the gas-phase ion-pair formation e⁻ + GaEt2 → GaEt⁺ + C2H5⁻ + e⁻ was studied in PBE0-D3(BJ)//ωB97X-D3(BJ) (remark: not checked against measurements), where its thermochemical threshold energy at 0 K equals 8.92 eV.
the decomposition of surface-bound CH3C(CH)CHC(CH3)CH2O to surface-bound CH3C(C)CHC(CH3)CH2O and hydrogen adatom on Ru(0001) was studied in rev-vdW-DF2, where its C-H distance in the transition state (breaking bond) equals 1.57 Å, its magnitude of the transition state's imaginary frequency (rigid slab) equals 796 cm-1, its net Bader charge on the adsorbate in the transition state equals -1.12 e and its zero-point correction to the forward barrier equals -0.10 eV.
A Ga atom (neighbours O at 1.84, 1.86, 1.87 and 1.89 Å; nearest metal In at 3.06 Å; 2.47 Å from the defect) at interstitial H (charge 0; as H on metal; nearest metals In at 1.9 Å, Ga at 2.5 Å, In at 3.0 Å, Zn at 3.2 Å and In at 3.3 Å) in amorphous In-Ga-Zn oxide (In:Ga:Zn = 2:1:1) was studied in LAK on r2SCAN geometries (remark: a learned potential made the glass; the structure isn't a minimum in HSE06; this form is never the stable one in HSE06), where its net s spin on the atom (in its PAW sphere) equals -0.002 electrons, its net p spin on the atom (in its PAW sphere) equals -0.003 electrons and its net d spin on the atom (in its PAW sphere) equals 0.000 electrons.
Within ωB97M-V//ωB97X-D3(BJ), the CF3CH2OCF2⁻ + CHF2 channel of dissociative attachment to CF3CH2OCF2CHF2 in the gas phase (parent molecule: 1,1,2,2-tetrafluoroethyl 2,2,2-trifluoroethyl ether) (remark: not checked against measurements) is found to have a thermochemical threshold energy at 0 K of 2.23 eV.
Within rev-vdW-DF2, the band of the wag of NH2 bonded to two Si (one mode per cell) at the reacting site after the step N-MoCl4* + NH3 → N-MoCl3(NH2)* + HCl (earlier: MoCl5 binds at N-H and loses Cl as HCl; one surface proton had also moved) on β-Si3N4(0001) with NH2 and NH coverages of 6.0 and 6.0 nm⁻² (simulation cell of 1.5 nm²) (remark: such values missed their lab check in r2SCAN+rVV10; the product may have lower forms) is found to have a harmonic wavenumber of 1234 cm-1.
Within rev-vdW-DF2, the fcc Cu(111) / one sheet of h-BN / fcc Cu(111) junction (listed from the bottom up, strained by up to 0.3%, close-packed rows parallel, the two leads twinned, taking the sheet's zigzag rows) (remark: the same calculation in r2SCAN missed its lab check; an idealized interface) is found to have a work of adhesion (between the h-BN and the upper Cu) of 0.46 J/m².
Within transition-state theory on rev-vdW-DF2//r2SCAN+rVV10, the reaction [C2H5O]* + HfCl4 → Cl* + [C2H5O]HfCl3 at a full inhibitor layer of ethanol (bound by EtOH → C2H5O* + ½ H2; 5.9 per nm²), less one molecule per cell, on bare (110) face of molybdenum (surface cell area 1.54 nm², p = 10 Pa) (remark: not checked against measurements; the reference layer relaxed to a lower form; with estimated vibrations) is found to have a Arrhenius activation energy of desorption of the gaseous product (250 °C) of 0.91 eV and a log10 of the rate constant of desorption of the gaseous product in s⁻¹ (250 °C) of 10.2.
Within PBEsol, a superlattice of alternating (111) layers of perovskite SrTiO3 and SrZrO3 (period of 1 + 3 cation planes, relaxed to zero stress, P21/c, pseudocubic frame with a ≤ b ≤ c, mechanically clamped single-domain response at 0 K) (remark: not checked against measurements; omits the quantum motion that keeps real SrTiO3 non-polar) is found to have a permittivity between fields of ±1 MV/cm (normal to the layers) of 51.6, a polarization induced by 1 MV/cm (normal to the layers) of 4.48 μC/cm² and an energy density stored at 1 MV/cm (normal to the layers) of 2.23 J/cm³.